DFT results

[r²SCAN+rVV10//rev-vdW-DF2] the reaction HI* → H* + I* on Rh(111) precovered with 11.9 F per nm², 1.01 nm² cell (remark: the same calculation in rev-vdW-DF2 missed its lab check on clean surfaces' barriers; no saddle, as the path falls straight to the products; the slab's lower magnetic state isn't used): energy of the highest point on the proposed reaction path with respect to the isolated adsorbed products = 0.63 eV
[RPBE//rev-vdW-DF2] O₃(a) → O₂(a) + O(a) on the Ru(0001) surface with a preadsorbed chlorine density of 5.9 atoms/nm², periodic surface cell of 1.02 square nanometres (remark: no saddle, as the path falls straight to the products; the top lies below the separated reactants or products): energy of the highest point on the proposed reaction path with respect to the isolated adsorbed products = 2.59 eV, maximum energy along the proposed reaction path, relative to the gas-phase reactant = -1.88 eV